First-principles data

[transition-state theory on r²SCAN+rVV10 (no better than guessing on published processes)] clean W(110) vs. AlN(0001) with 75% of the top-layer Al atoms capped by NH₂ and the other 25% by NH₃, initial uptake of tetrakis(dimethylamido)hafnium after the inhibitor acetylacetone (enol) (100 Pa; a layer with a one-molecule gap in each cell wherever it stays), precursor at 10 Pa (remark: this method missed its lab check on sticking probabilities; first steps on ideal surfaces, not a film's selectivity; this approach missed its lab check on selectivity; uptake on W(110) is rough): lg of the substrate-to-substrate uptake rate ratio, W(110) divided by AlN, T = 150 °C = 4.8, lg of the substrate-to-substrate uptake rate ratio, W(110) divided by AlN, T = 250 °C = 3.4, lg of the substrate-to-substrate uptake rate ratio, W(110) divided by AlN, T = 350 °C = 2.5